{"formula": "GeSb2Te4", "case": "nanosheet", "xc": "PW91", "E_vac − E_VBM [eV]": 5.01}
{"formula": "In2GaP3", "sg": "I-4m2", "case": "(100) surface, 6.1 Å film", "xc": "PET-OMat-S+D3(BJ) (machine-learned potential)", "γ_surf [J/m²]": 0.89}
{"formula": "β-Ga2Se3", "sg": "Cc", "case": "neutral Ga vacancy (VGa) (site 1 of 2), 30-atom cell", "xc": "PBEsol", "remark": "doubtful: the moment doesn't fit the electron count, so bands are partly filled on this k-mesh", "total magnetization of the cell [μB]": 0.790, "max. atomic spin moment ms [μB]": 0.090}
{"formula": "ordered AgAl0.5Ga0.5Te2", "sg": "I-4", "xc": "MS2", "electron effective mass [m0]": 0.09}
{"formula": "dhcp Al", "case": "neutral single vacancy (VAl) (site 2 of 2), 48-atom cell", "xc": "PBEsol", "mean outward NN displacement Δr around the defect [Å]": -0.049, "displacement d_max of the most displaced host atom [Å]": 0.061}
{"formula": "ordered Hf1.5Ti0.5N", "sg": "Cc", "xc": "PBE", "density of electronic states g(E) within roughly 0.4 eV on either side of the Fermi level [states/eV per atom]": 0.467}
{"formula": "Bi4S4Br3Cl", "sg": "Pm", "xc": "PBE+D3(BJ)", "mean interatomic distance between bromine and its 2 nearest neighbouring atoms [Å]": 3.044, "mean interatomic distance between chlorine and its 2 nearest neighbouring atoms [Å]": 2.917}
{"formula": "Be2ZnF6", "sg": "C222", "xc": "PBE+D3(BJ)", "electron effective mass [m0]": 0.75}
{"formula": "beta-Ge3N4", "sg": "P63/m", "case": "neutral N vacancy (site 2 of 2), 28-atom cell, N-rich", "xc": "SevenNet-l3i5 (machine-learned potential)", "ΔEf [eV]": 1.80}
{"formula": "ordered In0.5Al0.375Ga0.125S0.5Se0.5", "sg": "Pm", "xc": "PBE+D3(BJ)", "harmonic mean of the directional hole effective masses [m0]": 0.329, "enthalpy of mixing ΔH_mix from the Pm end members InGaSSe and InAlSSe [meV per atom]": -1.471}
{"formula": "Li9Al4", "sg": "P-1", "case": "Ge incorporated on the Al sublattice (GeAl) (site 1 of 2), 1 in 8", "xc": "SevenNet-0 (machine-learned potential)", "substitution energy E_sub [eV]": -0.57}
{"formula": "MgC2", "sg": "I4/mmm", "case": "(0 0 1) surface plane, 16.9 Å film", "xc": "r2SCAN", "E_vac − E_VBM [eV]": 6.98}
{"formula": "GeSiCSn", "sg": "P63mc", "case": "neutral C vacancy (VC), 32-atom cell, from the pure elements", "xc": "PET-MAD-S 1.6 (machine-learned potential)", "ΔEf [eV]": 0.42}
{"formula": "ordered TiGe0.75Si1.25", "sg": "C2", "case": "Al incorporated on the Ge sublattice (AlGe) (site 2 of 3), 1 in 9", "xc": "PBEsol", "substitution energy E_sub [eV]": 0.23}
{"formula": "TaWN2", "sg": "P3m1", "case": "(11-20) surface plane, 6.1 Å film", "xc": "LDA", "remark": "doubtful: it includes the strain energy of another functional's geometry", "γ_surf [J/m²]": 1.79}
{"formula": "ordered PdSe0.5Te0.5", "sg": "P-6m2", "case": "(11-20) surface plane, 8.1 Å film", "xc": "PBE", "work function [eV]": 4.90}